Simulation summary

Within Stillinger-Weber (force field), ordered HgS0.8Se0.2 [I-4m2, no. 119] is found to have a G_VRH of 22.94 GPa, a Young's modulus (Voigt–Reuss–Hill average) of 61.53 GPa, an elastic stiffness constant C11 of 98.28 GPa, an elastic stiffness constant C12 of 42.62 GPa, an elastic stiffness constant C13 of 53.14 GPa and an elastic stiffness constant C33 of 87.38 GPa.
CsHfF3 [Pm-3m, no. 221] was studied in CHGNet 0.3.0 (machine-learned potential), where its G_VRH equals 23.92 GPa, its Young's modulus (Voigt–Reuss–Hill average) equals 63.23 GPa, its elastic stiffness constant C11 equals 101.2 GPa, its elastic stiffness constant C12 equals 37.87 GPa, its elastic stiffness constant C44 equals 19.80 GPa and its Poisson's ratio (Hill) equals 0.321.
Within GGA-PBE, InGa3Sb4 [P3m1] (remark: doubtful) is found to have a G_VRH of 22.84 GPa, a Young's modulus (Voigt–Reuss–Hill average) of 57.94 GPa, an elastic stiffness constant C11 of 72.07 GPa, an elastic stiffness constant C12 of 33.13 GPa, an elastic stiffness constant C13 of 17.44 GPa and an elastic stiffness constant C33 of 95.58 GPa.
TiCrC [R3m, no. 160] was studied in MACE-MPA-0 (machine-learned potential), where its G_VRH equals 54.58 GPa, its Young's modulus (Voigt–Reuss–Hill average) equals 147.2 GPa, its elastic stiffness constant C11 equals 310.4 GPa, its elastic stiffness constant C12 equals 123.5 GPa, its elastic stiffness constant C13 equals 128.5 GPa and its elastic stiffness constant C33 equals 159.7 GPa.
Within PET-OMat-S (machine-learned potential), Ta3NiSi4 [Pm] is found to have a G_VRH of 65.57 GPa and a Young's modulus (Voigt–Reuss–Hill average) of 175.0 GPa.
Within GGA-PBEsol, cubic PbTiO3 [Pm-3m] is found to have a G_VRH of 102.8 GPa, a Young's modulus (Voigt–Reuss–Hill average) of 262.5 GPa, an elastic stiffness constant C11 of 328.6 GPa, an elastic stiffness constant C12 of 129.5 GPa and an elastic stiffness constant C44 of 105.0 GPa. Measurements on it find a C11 of 234 GPa (cubic paraelectric, 783 K) and a C44 of 62 GPa (cubic paraelectric, 783 K). Measurements on PbTiO3 (P4mm) find a Young's modulus of 81 GPa (298 K).
ordered Sc0.8In0.2N [I4/mmm, no. 139] was studied in GGA-PBE, where its G_VRH equals 133.8 GPa, its Young's modulus (Voigt–Reuss–Hill average) equals 324.8 GPa, its elastic stiffness constant C11 equals 390.0 GPa, its elastic stiffness constant C12 equals 73.77 GPa and its elastic stiffness constant C13 equals 112.2 GPa.
Within CHGNet 0.3.0 (machine-learned potential), PbFe2ZrO6 [R3, no. 146] is found to have a G_VRH of 33.59 GPa, a Young's modulus (Voigt–Reuss–Hill average) of 91.36 GPa, an elastic stiffness constant C11 of 184.7 GPa, an elastic stiffness constant C12 of 111.2 GPa, an elastic stiffness constant C13 of 72.69 GPa and an elastic stiffness constant C33 of 129.1 GPa.
Within PET-OMat-S (machine-learned potential), Li2SnWO6 [R3, no. 146] is found to have a G_VRH of 88.28 GPa, a Young's modulus (Voigt–Reuss–Hill average) of 215.9 GPa, an elastic stiffness constant C11 of 233.7 GPa, an elastic stiffness constant C12 of 52.54 GPa, an elastic stiffness constant C13 of 88.67 GPa and an elastic stiffness constant C33 of 246.2 GPa.
InBNP [P3m1] was studied in PBE+D3 (remark: doubtful), where its G_VRH equals 76.00 GPa, its Young's modulus (Voigt–Reuss–Hill average) equals 190.8 GPa, its elastic stiffness constant C11 equals 237.3 GPa, its elastic stiffness constant C12 equals 67.86 GPa, its elastic stiffness constant C13 equals 52.43 GPa and its elastic stiffness constant C33 equals 362.7 GPa.
La2LuAlO6 [R3, no. 146] was studied in MACE-MPA-0 (machine-learned potential), where its G_VRH equals 50.80 GPa, its Young's modulus (Voigt–Reuss–Hill average) equals 135.1 GPa, its elastic stiffness constant C11 equals 232.9 GPa, its elastic stiffness constant C12 equals 123.2 GPa, its elastic stiffness constant C13 equals 83.94 GPa and its elastic stiffness constant C33 equals 169.8 GPa.
Within GGA-PBE, LiInSeTe [P3m1, no. 156] is found to have a G_VRH of 12.85 GPa, a Young's modulus (Voigt–Reuss–Hill average) of 34.28 GPa, an elastic stiffness constant C11 of 68.23 GPa, an elastic stiffness constant C12 of 33.17 GPa and an elastic stiffness constant C13 of 15.67 GPa.
Within MACE-MPA-0 (machine-learned potential), H2CdSiO4 [Pm, no. 6] is found to have a G_VRH of 64.36 GPa and a Young's modulus (Voigt–Reuss–Hill average) of 164.8 GPa.
Ruddlesden-Popper Ba2ZrO4 [I4/mmm, no. 139] was studied in GGA-PBEsol, where its G_VRH equals 60.13 GPa, its Young's modulus (Voigt–Reuss–Hill average) equals 154.1 GPa, its elastic stiffness constant C11 equals 232.2 GPa, its elastic stiffness constant C12 equals 56.87 GPa and its elastic stiffness constant C13 equals 69.51 GPa.
Within GGA-PBE, AlB2P2Sb [P3m1, no. 156] (lattice fixed to that of AlB2P2As) is found to have a G_VRH of 66.71 GPa, a Young's modulus (Voigt–Reuss–Hill average) of 173.7 GPa, an elastic stiffness constant C11 of 230.8 GPa, an elastic stiffness constant C12 of 89.36 GPa, an elastic stiffness constant C13 of 93.74 GPa and an elastic stiffness constant C33 of 312.9 GPa.
Within r2SCAN meta-GGA, NaSbSe2 [R-3m, no. 166] is found to have a G_VRH of 24.77 GPa, a Young's modulus (Voigt–Reuss–Hill average) of 61.57 GPa, an elastic stiffness constant C11 of 84.30 GPa, an elastic stiffness constant C12 of 23.01 GPa and an elastic stiffness constant C13 of 23.54 GPa.